Compound  Symmetry  Case  Functional  Remark  Surface energy γ [J/m²]
SnGeSeTe  R3m, #160  (0 1 0) surface, thickness t = 6.3 Å  DFT-PBEsol  -  0.43
NaRhSe2  R-3m  (11-20) surface, 3.8 Å film  PET-OMat-S (machine-learned potential)  -  0.53
strontium peroxide (SrO₂)  C2/c, #15  (0 1 0) surface, thickness t = 3.8 Å  DFT-PBEsol  -  0.78
MgBeSe₂  P3m1, #156  (112̄0) surface, thickness t = 5.8 Å  PBEsol+D3(BJ)  doubtful: it includes the strain energy of another functional's geometry  0.73
Y₃AgZn₂  P4/mmm, #123  (1 1 0) surface, thickness t = 10.0 Å  WC  doubtful: it includes the strain energy of another functional's geometry  1.35
Ga5N2PAs2  R3m  (11-20) surface, 5.5 Å film  DFT-r2SCAN  doubtful: the cell's symmetry or starting geometry may have kept it from a lower structure  0.58
InAlAsSb  P3m1  (11-20) surface, 6.5 Å film  DFT-PBEsol  -  0.49
RbTlI₂  R3̄m, #166  (101̄0) surface, thickness t = 5.8 Å  DFT-PBEsol  doubtful: a label or description may not fit the structure that was computed  0.16
YAl  Pm-3m  (110) surface, 5.0 Å film  vdW-DF3-opt1  doubtful: it includes the strain energy of another functional's geometry  1.26
Sn₂AsTe  R3m, #160  (112̄0) surface, thickness t = 8.2 Å  vdW-DF-cx  doubtful: it includes the strain energy of another functional's geometry  0.58
ZrTiZnGa  I-4m2  (100) surface, 8.3 Å film  DFT-HSE06  doubtful: it includes the strain energy of another functional's geometry  1.75
Ti₆CN₂O₃  C2/m, #12  (1 0 0) surface, thickness t = 12.8 Å  MACE-MPA-0 (machine-learned potential)  -  1.23
Pt₂Pd₂Ni₅  C2/m, #12  (1 0 0) surface, thickness t = 10.4 Å  EAM (force field)  -  1.92
MnIr₃Al₂  P3̄m1, #164  (101̄0) surface, thickness t = 3.7 Å  DFT-PBEsol  -  2.75
V₂W  P6₃/mmc, #194  (101̄0) surface, thickness t = 8.5 Å  r2SCAN+SOC  -  3.12
Nb₃Ga₂C  P4₁32, #213  (0 0 1) surface, thickness t = 8.8 Å  DFT-r2SCAN  -  2.58
La₈Zn  I4/mmm, #139  (1 1 0) surface, thickness t = 7.5 Å  HSEsol  doubtful: it includes the strain energy of another functional's geometry  0.78
TiNbGe  P4/nmm, #129  (1 0 1) surface, thickness t = 9.7 Å  DFT-PBEsol  -  2.65
magnesium orthogermanate (Mg₂GeO₄)  Pbam, #55  (0 1 0) surface, thickness t = 9.0 Å  DFT (LDA)  doubtful: it includes the strain energy of another functional's geometry  1.73
Hf₄C₂AsS  P6̄m2, #187  (112̄0) surface, thickness t = 8.4 Å  BEEF-vdW  doubtful: it includes the strain energy of another functional's geometry  2.28
mercury selenide (HgSe)  Pmmn, #59  (0 0 1) surface, thickness t = 19.2 Å  DFT-PBEsol  -  0.33
Tl₅BiTe₄  C2/m, #12  (1 0 0) surface, thickness t = 9.6 Å  HISS  doubtful: it includes the strain energy of another functional's geometry  0.10
TaCoNiSi₃  R3m, #160  (112̄0) surface, thickness t = 5.8 Å  HSE12s  doubtful: it includes the strain energy of another functional's geometry  2.16
SrCa2Pd2  P4/mbm  (100) surface, 3.9 Å film  r2SCAN+SOC  -  0.66
Ti₂Zn₅Si  Pbam, #55  (1 0 0) surface, thickness t = 5.5 Å  MACE-MPA-0 (machine-learned potential)  -  1.64
PdNi₄  I4/m, #87  (1 1 0) surface, thickness t = 8.0 Å  DFT-r2SCAN  -  2.48
Sc₅SeS₅  C2/m, #12  (1 0 0) surface, thickness t = 5.5 Å  r2SCAN+SOC  doubtful: it includes the strain energy of another functional's geometry  1.64
Al₂CS  I4̄2d, #122  (1 1 0) surface, thickness t = 8.9 Å  PET-OMat-S+D3(BJ) (machine-learned potential)  -  1.80
Y₃ZnGa₃Ge₂  P6̄2m, #189  (101̄0) surface, thickness t = 18.3 Å  vdW-DF2  doubtful: it includes the strain energy of another functional's geometry  0.68
Rb₂PdF₃Cl  Amm2, #38  (1 1 0) surface, thickness t = 8.9 Å  r2SCAN+SOC  doubtful: it includes the strain energy of another functional's geometry  0.26
Pt₂Ag₅  C2/m, #12  (1 0 0) surface, thickness t = 8.9 Å  WC  doubtful: it includes the strain energy of another functional's geometry  1.75
MgTiIrGa  F4̄3m, #216  (1 1 0) surface, thickness t = 10.9 Å  MACE-MPA-0+D3(BJ) (machine-learned potential)  -  2.07